When orthorhombic FeGa$_{2}$TeO$_{8}$ (Cmmm, no. 65) is calculated with r2SCAN+U, the maximum local spin magnetic moment μ$_{spin}$ within a sphere is 3.55 μ_B.

When Tl3ErBi2Se6 (C2/m) is calculated with r2SCAN+rVV10, the average volume of thallium atoms by Bader partitioning is 30.4 Å³, the average volume of erbium atoms by Bader partitioning is 16.0 Å³, the average volume of bismuth atoms by Bader partitioning is 23.7 Å³ and the average volume of selenium atoms by Bader partitioning is 32.3 Å³.

We ran r2SCAN+rVV10 on monoclinic Rb$_{2}$InBr$_{3}$ (C2/c, no. 15) and found that its mean energy of the filled bromine 4p states measured from the valence band edge is -2.11 eV.

We ran r²SCAN on monoclinic GdBiO$_{3}$ (Cm, no. 8) and found that its mean Gd spin magnetic moment including the spin polarization it induces is 7 μ_B.

We ran r²SCAN on tetragonal SrMgIn (P4/nmm, no. 129) and found that its V$_{zz}$(Sr) is 1.63 ×10²¹ V/m², its quadrupole asymmetry parameter for strontium is 0.00, its unsigned quadrupole coupling constant (QCC) of Sr is 12.0 MHz, its highest Sr NQR frequency is 2.00 MHz, its V$_{zz}$(Mg) is 0.06 ×10²¹ V/m² and its quadrupole asymmetry parameter for magnesium is 0.00.

We ran r²SCAN on Au8Si (I4/mmm) and found that its formation energy from the elements is 0.10 eV per atom.

We ran r²SCAN on LaMgAu4Sn2 (R-3m) and found that its formation energy from the elements is -0.55 eV per atom.

When tetragonal Ti$_{2}$Pt$_{2}$Cu (P4/mbm, no. 127) is calculated with r²SCAN, the average volume of titanium atoms by Bader partitioning is 9.6 Å³, the average volume of platinum atoms by Bader partitioning is 22.2 Å³ and the average volume of copper atoms by Bader partitioning is 15.8 Å³.

When orthorhombic RbGdZnSe$_{3}$ (Cmcm, no. 63) is calculated with r2SCAN+rVV10, the hole effective mass along the a axis is 0.29 m_0, the hole eff. mass (b direction) is 3.1 m_0 and the m$_{h}$* (∥ c) is 3.6 m_0.

We ran r²SCAN on monoclinic Mn$_{2}$Pd$_{3}$Au$_{4}$ (C2/m, no. 12) and found that its ρλ along the worst axis is 20.5 ×10⁻¹⁶ Ω m².

We ran r2SCAN+rVV10 on monoclinic KLi$_{2}$Bi$_{3}$Se$_{6}$ (C2/m, no. 12) and found that its K 3p electron count per atom (filled states) is 6.0, its mean energy of the filled potassium 3p states measured from the valence band edge is -13.10 eV, its Bi 6s electron count per atom (filled states) is 2.0, its mean energy of the filled bismuth 6s states measured from the valence band edge is -9.97 eV, its Bi 6p electron count per atom (filled states) is 2.3 and its Se 4p electron count per atom (filled states) is 4.8.

We ran r2SCAN+U on monoclinic RbFe(SO$_{4}$)$_{2}$ (C2/m, no. 12) and found that its VB1–VB2 splitting in the spin channel of the VBM is 0.07 eV.

When tetragonal Ca$_{5}$RhPd$_{4}$ (P4/mmm, no. 123) is calculated with r²SCAN, the K$_{0}$ is 64 GPa.

When tetragonal Hf$_{2}$Al$_{3}$Ge$_{3}$ (P-4m2, no. 115) is calculated with r²SCAN, the real part ε$_{1}$ of the complex permittivity for 633 nm light is 4.5 and the absorptive part ε$_{2}$ of the complex permittivity for 633 nm light is 26.

We ran r²SCAN on CuAu2Zn4 (R-3m) and found that its shortest Au–Zn distance is 2.58 Å and its shortest Cu–Zn distance is 2.62 Å.

When orthorhombic Ba$_{4}$Pt$_{3}$Ag (Pmm2, no. 25) is calculated with r²SCAN, the average volume per atom is 30.9 Å^3/atom.

We ran r²SCAN on tetragonal ScMgCu$_{4}$Al$_{2}$ (P4/mmm, no. 123) and found that its elastic stiffness C11 is 197 GPa, its elastic stiffness C12 is 44.7 GPa, its elastic stiffness C13 is 89.8 GPa, its elastic stiffness C33 is 155 GPa, its elastic stiffness C44 is 70.6 GPa and its elastic stiffness C66 is 30.7 GPa.

When rhombohedral Li$_{4}$Y$_{3}$NpSe$_{8}$ (R-3m, no. 166) is calculated with HSE, the theoretical E$_{gap}$ is 1.80 eV.

When tetragonal Na$_{2}$Cm$_{2}$Ti$_{3}$O$_{10}$ (I4/mmm, no. 139) is calculated with r²SCAN, the in-plane electron effective mass m*$_{ab}$ is 0.44 m_0.

When tetragonal PbScO$_{2}$F (P4mm, no. 99) is calculated with r²SCAN, the average volume per atom is 14.6 Å^3/atom.

We ran r²SCAN on MnRuRhSn (F-43m) and found that its shear modulus μ is 90.5 GPa, its elastic modulus (E) is 235 GPa, its Poisson's ratio is 0.30, its mass density is 10.3 g/cm^3, its bulk modulus B is 194 GPa and its elastic anisotropy (universal index) is 0.54.

When trigonal MnRhVO$_{6}$ (P-31c, no. 163) is calculated with r2SCAN+U, the average volume of manganese atoms by Bader partitioning is 6.7 Å³, the average volume of rhodium atoms by Bader partitioning is 10.8 Å³, the average volume of vanadium atoms by Bader partitioning is 6.1 Å³ and the average volume of oxygen atoms by Bader partitioning is 10.3 Å³.

When monoclinic Sr$_{2}$BiInO$_{6}$ (P2$_{1}$/c, no. 14) is calculated with r2SCAN shifted to the HSE06 gap, the theoretical blueshift of the absorption onset from the bandgap is 0.34 eV, the threshold energy for direct absorption of 10 per micrometer is 2.82 eV, the α at 589 nm (direct transitions only) is 0.00 per μm and the theoretical maximum power conversion efficiency of a 0.5 μm thick solar cell from direct absorption is 10.3 %.

We ran r²SCAN on cubic TiPtCuAl (F-43m, no. 216) and found that its average volume per atom is 14.3 Å^3/atom.